First-principles data

With PBEsol on r²SCAN+rVV10 geometries, we obtain for a free-standing (-111) slab of monoclinic (P21/c) ZrO<sub>2</sub> with 6 cation layers (neodymium doping in the innermost layers, 2 Nd in place of Zr plus 1 O vacancy per 44 Å², bare surfaces) (remark: not checked against measurements) a Nd solution energy with hexagonal Nd<sub>2</sub>O<sub>3</sub> as source and monoclinic ZrO<sub>2</sub> as sink of 0.697 eV per Nd and an absolute value of the change in the vacuum potential jump on dopant incorporation of 0.25 eV.
With r²SCAN on r²SCAN+rVV10 geometries, we obtain for a free-standing (-111) film of 6 cation layers cut from monoclinic (P21/c) Hf0.5Zr0.5O2 (Hf and Zr in alternate planes, bare, doped with 2 Nd for Hf and 1 O vacancy per 44 Å² cell, dopants in the middle layers) (remark: not checked against measurements) a Nd solution energy with hexagonal Nd<sub>2</sub>O<sub>3</sub> as source and monoclinic HfO<sub>2</sub> as sink of 0.858 eV per Nd and an absolute value of the change in the vacuum potential jump on dopant incorporation of 0.36 eV.
Calculations on a free-standing (-111) slab of monoclinic (P21/c) HfO<sub>2</sub> with 6 cation layers (neodymium doping in the second cation plane, 2 Nd in place of Hf plus 1 O vacancy per 44 Å², bare surfaces) with PBEsol on r²SCAN+rVV10 geometries (remark: not checked against measurements; includes a move of the O vacancy to the surface) yield a Nd solution energy with hexagonal Nd<sub>2</sub>O<sub>3</sub> as source and monoclinic HfO<sub>2</sub> as sink of 0.459 eV per Nd and a ΔE<sub>vac</sub>(doped) − ΔE<sub>vac</sub>(undoped) with ΔE<sub>vac</sub> taken as dopant-side face minus far face of -0.12 eV.